DFT results

Compound & Space group & Case & Functional & Remark & Result \\
\hline
ordered Al$_{0.5}$Ga$_{0.5}$N & #51 & - & SevenNet-l3i5 (machine-learned potential) & doubtful: it includes the strain energy of another functional's geometry & formation enthalpy -0.5 eV/atom \\
Co2PtNi5 & P4/mmm & - & GGA-PBEsol & - & net magnetic moment μ 0.9 μB/atom \\
ordered CuIn$_{0.5}$Al$_{0.5}$Se$_{2}$ & #164 & [11-20] axis strained uniaxially by +1.5% & GLLB-SC & - & calculated bandgap 1.4 eV \\
ZrNbCN & R3m & +2% uniaxial strain along [11-20] & GGA-PBEsol & - & strain averaged over the two transverse directions -0.506 % \\
ordered PtGe$_{0.5}$Si$_{0.5}$ & #11 & - & SCAN & doubtful: it includes the strain energy of another functional's geometry & formation enthalpy -0.7 eV/atom \\
AlBiO$_{3}$ & #99 & - & GGA-PBEsol & - & atomic volume 12 Å³/atom \\
Ga$_{4}$InAlN$_{6}$ & #8 & - & GGA-PBE & - & atomic volume 12 Å³/atom \\
NbLaO$_{3}$ & #221 & - & GGA-PBEsol & - & formation enthalpy -2.8 eV/atom \\
WOSe & P-6m2 & - & rev-vdW-DF2 & - & unit-cell parameter a 3.031 Å; c 11.84 Å; ρ$_{calc}$ 9.831 g cm⁻³; mean nearest-neighbour distance 2.314 Å \\
HfGeSi4N8 & Pm & +2.4% biaxial strain in the (001) plane, other dimensions held & GFN1-xTB (tight binding) & doubtful & conduction-band effective mass 3.29 m0 \\
hexagonal BiNa$_{3}$ & #194 & - & GGA-PBEsol & - & lowest ω$_{opt}$(Γ) (< 0 if imaginary) 32.99 cm-1 \\
α-AlNaO$_{2}$ & #166 & biaxially strained by +2.4% in the (0001) plane, cell otherwise fixed & GGA-PBE & doubtful & orientationally averaged effective hole mass (harmonic average) 2.181 m0 \\